Simulation summary

## ScAsS3 in #62, (1 0 3) slab, S termination above As, S, 2 S, S, ScS and ScAs, from the bulk band edges
r2SCAN+rVV10 results
electron affinity (EA): 4.82 eV

## Bi2S3 in #166, (0001) slab, S termination above Bi, from the bulk band edges
r2SCAN+rVV10 results
electron affinity (EA): 5.32 eV

## BaSrCa2S4 in #74, (0 0 1) slab, S termination above SrCa, from the bulk band edges
r2SCAN+rVV10 results
electron affinity (EA): 2.54 eV

## FeUSe3 in #63, (0 1 0) slab, a half layer of Fe termination above Se, from the bulk band edges
r²SCAN results
electron affinity (EA): 5.29 eV

## CaMn2P2 in #164, (0001) slab, a half layer of Ca termination above P, from the bulk band edges
HSE06 results
remark: The ionisation energy lies outside the usual range, so it may be wrong
electron affinity (EA): 0.32 eV

## Mg2CdTeSe2 in Cmc21, (310) surface, ending in MgCdTeSe over MgSe, from the bulk band edges
HSE06 results
electron affinity (EA): 3.71 eV

## catamarcaite Cu6GeWS8, (10-10) slab, a half layer of Cu4S4 termination above CuWS2, from the bulk band edges
r²SCAN results
electron affinity (EA): 3.65 eV

## Ag2S in #63, (0 1 0) slab, S termination above Ag, from the bulk band edges
HSE06 results
electron affinity (EA): 4.46 eV
experimental value: Ag2S (P21/c): electron affinity 3.66 eV

## alpha-Zn2SiO4, (21-31) slab, Zn termination above Zn and 3 O, from the bulk band edges
r²SCAN results
electron affinity (EA): 3.81 eV

## RbNiCl3 in #194, (21-30) slab, Cl termination above Cl, Rb and Cl, from the bulk band edges
r2SCAN+U results
electron affinity (EA): 3.72 eV

## rock-salt CaS in Fm-3m, (100) surface, ending in CaS over CaS, from the bulk band edges
HSE06 results
electron affinity (EA): 1.99 eV

## Cu2CdSnSeS3 in #8, (0 1 0) slab, CdSnSeS termination above CuS, from the bulk band edges
r²SCAN results
electron affinity (EA): 5.03 eV

## CsTi2Cl7 in #11, (0 0 1) slab, Cs (out of CsCl3) termination above 3 Cl (out of CsCl3) and Ti2Cl, from the bulk band edges
r2SCAN+U+rVV10 results
electron affinity (EA): 2.23 eV

## C5A3 (Ca5Al6O14), (1 0 0) slab, 2 O termination above CaAl, from the bulk band edges
r²SCAN results
electron affinity (EA): 0.51 eV

## SrHf(AsO4)2 in C2/m, (11-2) surface, ending in O over O and O, from the bulk band edges
r²SCAN results
electron affinity (EA): 3.30 eV

## double perovskite Ba2MgUO6, (1 1 1) slab, a half layer of Mg termination above BaO3, from the bulk band edges
r²SCAN results
electron affinity (EA): 2.25 eV

## MgMnGe2O6 in #15, (0 0 1) slab, 2 O termination above O, from the bulk band edges
HSE06 results
electron affinity (EA): 3.86 eV

## Na2Ta4O11 in #167, (11-20) slab, 2 O (out of TaO2) termination above a half layer of O, 2 Ta, 2 O, Ta (out of TaO2) and 2 O, from the bulk band edges
r²SCAN results
electron affinity (EA): 3.67 eV

## KCu2(SO4)2(OH)2 in #12, (2 0 -1) slab, O termination above SO and H, from the bulk band edges
HSE06 results
electron affinity (EA): 7.53 eV

## YAg(CO3)2 in #15, (1 1 -1) slab, YCO2 termination above O, from the bulk band edges
HSE06 results
electron affinity (EA): 2.23 eV

## Sr3NiPtO6 in #167, (10-11) slab, Sr termination above O, from the bulk band edges
r2SCAN+U results
electron affinity (EA): 1.01 eV

## meyerhofferite (CaB3O3(OH)5·H2O), (0 1 0) slab, H (out of O2H) termination above H, 2 O (out of O2H) and H, from the bulk band edges
HSE06 results
electron affinity (EA): -0.41 eV

## Ba2Ag2CoO2Se2 in #139, (1 0 3) slab, CoO termination above BaAg, from the bulk band edges
r²SCAN results
electron affinity (EA): 3.40 eV

## Y6IrO12 in #148, (0001) slab, 3 O termination above 3 O and 3 Y, from the bulk band edges
HSE06 results
electron affinity (EA): 4.80 eV

## Zn2Fe2OTe3 in #115, (0 0 1) slab, a half layer of Te termination above Fe, Te and Fe, from the bulk band edges
HSE06 results
electron affinity (EA): 4.97 eV

## MoF3 in #167, (01-12) slab, a half layer of F termination above F and Mo, from the bulk band edges
HSE06 results
electron affinity (EA): 2.94 eV

## Ba2LaTaO6 in #12, (0 0 1) slab, a half layer of La termination above O, from the bulk band edges
r²SCAN results
electron affinity (EA): -0.92 eV

## cubic SrSnO3 in Pm-3m, (100) surface, ending in SnO2 over SrO, from the bulk band edges
HSE06 results
electron affinity (EA): 2.89 eV

## Nb2O2F3 in #15, (0 0 1) slab, F termination above O, from the bulk band edges
HSE06 results
electron affinity (EA): 3.41 eV

## Ba2DyNbO6 in Fm-3m, (111) surface, ending in half a plane of Dy over BaO3, from the bulk band edges
HSE06 results
remark: 4f levels left out
electron affinity (EA): -0.72 eV

## BiAs3S6 in P21/m, (10-2) surface, ending in Bi over S, from the bulk band edges
r2SCAN+rVV10 results
electron affinity (EA): 4.36 eV

## beta-FeP4, (1 3 1) slab, P termination above P and Fe, from the bulk band edges
HSE06 results
electron affinity (EA): 4.11 eV